DFT results

Calculations on Si_C near the nitrided SiO₂/4H-SiC(112̄0) heterointerface (3.8 Å into the 4H-SiC from interface 2, at a site bonded to 4 Si) with DFT (r2SCAN) (remark: one site in one model; the same calculation in HSE06 missed its lab check) yield a thermodynamic transition level ε(+1/0) relative to the 4H-SiC valence band maximum of 0.17 eV.

With hybrid DFT (HSE06), we obtain for V_O near the Al₂O₃/4H-SiC(0001) interface (0.8 Å into the amorphous Al2O3 from interface 1, the Si face, (0001), of 4H-SiC against Al2O3) (remark: one site in one model; a metastable level; includes a wider rearrangement of the stack; this method missed its lab check) a thermodynamic transition level ε(+1/0) relative to the 4H-SiC valence band maximum of 1.04 eV and a thermodynamic transition level ε(-1/-2) relative to the 4H-SiC valence band maximum of 2.49 eV.